Computed values

C$_{10}$H$_{13}$BrN$_2$O$_4$ in P2$_1$, monoclinic
functional: r2SCAN+rVV10
electron effective mass along [010]: 5.6 m_0
effective electron mass in the a direction: 12 m_0

IrPSe in Pbca, orthorhombic
functional: r²SCAN
m$_e$*: 0.58 m_0

TaAl$_2$ in Pnma, orthorhombic
functional: r²SCAN
unscreened Drude plasma frequency ħω_p: 4.05 eV
unscreened plasma energy (minimum over polarisation directions): 3.48 eV
lowest plasmon energy: 18.51 eV
solar energy absorption of an opaque layer: 45 %
daylight transmittance of a 10 nm film: 21 %
spectral width of the indefinite-permittivity range: 0.00 eV

Ti$_3$Ir$_2$Zn$_3$ in P$\bar{6}$2m, hexagonal
functional: r²SCAN
interband ε$_2$ at 0.5 eV: 84
interband ε$_2$ at 0.75 eV: 62
interband ε$_2$ at 1 eV: 42
interband ε$_2$ at 1.25 eV: 31
interband ε$_2$ at 1.5 eV: 30
interband ε$_2$ at 2 eV: 26

Hf4IrAg in P4/mmm
functional: r²SCAN
volume: 19.6 Å³/atom

vasilite (Pd$_{16}$S$_7$)
functional: r²SCAN
shear modulus μ: 34.5 GPa
elastic modulus: 95.9 GPa
Poisson's ratio (μ): 0.39
calculated density: 8.82 g/cm3
B: 143 GPa
A^U: 0.30

CsUIrS$_3$ in Cmcm, orthorhombic
functional: r2SCAN+rVV10
volume: 24.6 Å³/atom

Sr$_8$Fe$_8$O$_{23}$ in I4/mmm, tetragonal
functional: r2SCAN+U
saturation magnetic polarisation J$_s$: 0.66 T
spin polarisation P(E$_F$): 100 %

Cs$_3$Mg$_2$Br$_7$ in I4/mmm, tetragonal
functional: r2SCAN+rVV10
number of 5p electrons per cesium atom in filled states: 6.0
occupied Cs 5p band center relative to the valence band maximum: -6.49 eV
number of 4p electrons per bromine atom in filled states: 5.8
occupied Br 4p band center relative to the valence band maximum: -1.21 eV

C$_3$H$_7$ClN$_6$ in C2/m, monoclinic
functional: r2SCAN+rVV10
electron effective mass at 19° from the c axis: 2.6 m_0
effective mass of conduction electrons along a direction inclined 19° to the reciprocal lattice vector a*: 4.6 m_0
electron effective mass along [010]: 5.5 m_0

Cs$_2$CoRhS$_4$ in Fddd, orthorhombic
functional: r2SCAN+rVV10
absolute value of the nuclear quadrupole coupling constant of sulfur: 16.2 MHz
highest pure quadrupole resonance frequency of sulfur: 9.21 MHz

IrSeCl in P3m1, trigonal
functional: r2SCAN shifted to the HSE06 gap + spin-orbit coupling
calculated excess of the optical onset over the energy gap: 0.04 eV
direct absorption onset at α = 10 μm⁻¹: 2.60 eV
α$_{direct}$ at λ = 589 nm: 0.00 per μm
ideal PCE at 0.5 μm absorber thickness (direct transitions only): 17.1 %

Tl3Bi2PuSe6 in C2/m
functional: HSE06
calculated energy gap: 1.19 eV

Ca$_6$IrZn in Amm2, orthorhombic
functional: r²SCAN
volume: 31.7 Å³/atom

Ba$_2$Cu$_2$PtO$_6$ in R$\bar{3}$m, rhombohedral
functional: r2SCAN shifted to the HSE06 gap
zero-frequency electronic refractive index: 2.44
high-frequency relative permittivity: 5.96
index of refraction at 589 nm: 2.86
birefringence in the long-wavelength limit: 0.401
refractive-index anisotropy at 589 nm: 0.894
direct absorption onset at α = 1 μm⁻¹: 2.22 eV

NbNiSn in P6$_3$/mmc, hexagonal
functional: r²SCAN
mean interband ε″ (800–2500 nm): 39